crystal & symmetry & system & method & remark & quadrupolar coupling constant C$_{Q}$ of ¹¹⁵In [MHz] & spin-up minus spin-down electron count in the atom's Voronoi cell [electrons] \\
\hline
bixbyite indium oxide & Ia$\bar{3}$, cubic & F$_{\mathrm{i}}$–Zr$_{\mathrm{In}}$, charge +1, spin 1/2, on the In site with 6 O at a mean 2.19 Å, about C1 symmetry, nucleus: In with 6 O at 2.09 to 2.23 Å, 2.13 Å from the atom with the most spin & r2SCAN on HSE06 geometries & a lower, rearranged state exists & 130 & -0.005 \\